First-principles data

Ni5AsSe2 (I4/mmm); r2SCAN+rVV10; CIE L* 82; a* coordinate in CIELAB color space -2; b* value 15; C* value in CIELAB color space 15
Na2TiSe3 (C2/m); r²SCAN; energy separation between the two highest valence bands 0.04 eV
Zr3SnC (Cmcm); r²SCAN; real part of the relative permittivity at 633 nm 4.4; ε2 at 633 nm 15
Sc3Ir2Cu (P4/mmm); r²SCAN; unscreened Drude ħω_p 4.72 eV; smallest eigenvalue of the unscreened plasma frequency tensor 4.37 eV; lowest-energy plasmon 12.53 eV; localised surface plasmon Q factor (−ε1/ε2) for 633 nm light 0.53; αs (opaque sample) 41 %; T_lum (film thickness 10 nm) 41 %
La7PCl12 (R-3); r2SCAN+rVV10; Cl 3p PDOS per atom integrated over occupied states 5.4; barycentre of the filled part of the Cl 3p band referenced to the valence band edge Ev -5.69 eV
HfZrSnC (P63mc); r²SCAN; elastic constant C11 250 GPa; elastic constant C12 66.6 GPa; elastic constant C13 98.0 GPa; elastic constant C33 254 GPa; elastic constant C44 98.1 GPa
MgZnMo2N4 (P-3m1); r²SCAN; band gap pressure coefficient 10.1 meV/GPa; computed band-gap deformation potential dE_g/d ln V -2.67 eV; computed dE_g^dir/d ln V -2.96 eV; inverse volume compressibility 264 GPa
SrPdPtSi2 (I-4m2); r²SCAN; CIE L* 79; a* coordinate in CIELAB color space 0.00; b* value 26; C* value in CIELAB color space 26